| formula | system | functional | remark | zinc-67 quadrupolar coupling C_Q [MHz] |
|---|---|---|---|---|
| amorphous InGaZnO4 generated with a cooling rate of 3 K/ps | Zn atom (bonded to 4 O at 1.90 to 2.06 Å), quenched structure 1, no defects | LAK on r2SCAN geometries | such values missed their lab check; a learned potential made the glass | -24.1 |